DFT results

1. monoclinic Co5InRhNi (space group Pm): HSE06 (remark: doubtful: it includes the strain energy of another functional's geometry) mixing enthalpy with respect to R3m Co5In2Ni and R3m Co5Rh2Ni -128.6 meV per atom